DFT results

gas-phase dissociative electron attachment e⁻ + Ir(iPr-amd) → Ir + iPr-amd⁻, iPr-amd: N,N'-diisopropylacetamidinato by ωB97M-V//ωB97X-D3(BJ) (remark: not checked against measurements; includes a large, rough spin-orbit shift) → thermochemical threshold energy at 0 K 1.20 eV
gas-phase dissociative electron attachment e⁻ + Me2S → CH3SCH2 + H⁻, parent molecule: dimethyl sulfide by PBE0-D3(BJ)//ωB97X-D3(BJ) (remark: not checked against measurements) → thermochemical threshold energy at 0 K 3.22 eV
GaI⁻ formation by electron attachment to gas-phase GaFI with loss of a neutral fluorine atom by r2SCAN-D4//ωB97X-D3(BJ) (remark: not checked against measurements) → thermochemical threshold energy at 0 K 2.85 eV
gas-phase dissociative electron attachment e⁻ + FNO2 → FNO⁻ (much stretched) + O by CCSD(T)//ωB97X-D3(BJ) (remark: not checked against measurements) → thermochemical threshold energy at 0 K 1.55 eV
gas-phase dissociative ionization e⁻ + InH2Me → InHMe + H⁺ + 2 e⁻ by PBE0-D3(BJ)//ωB97X-D3(BJ) (remark: not checked against measurements) → thermochemical threshold energy at 0 K 16.54 eV
electron ionization of gaseous SiH₂(OH) with neutral loss of SiH₂ to leave OH⁺ and 2 free electrons by PBE0-D3(BJ)//ωB97X-D3(BJ) (remark: not checked against measurements) → thermochemical threshold energy at 0 K 17.27 eV
gas-phase ion-pair formation e⁻ + TiCl(NMe2)2 → TiCl(NMe2)⁺ + NMe2⁻ + e⁻ by r2SCAN-D4//ωB97X-D3(BJ) (remark: not checked against measurements) → thermochemical threshold energy at 0 K 9.70 eV
gas-phase ion-pair formation e⁻ + TeMe(CF3) → TeMe⁺ + CF3⁻ + e⁻ by r2SCAN-D4//ωB97X-D3(BJ) (remark: not checked against measurements) → thermochemical threshold energy at 0 K 8.90 eV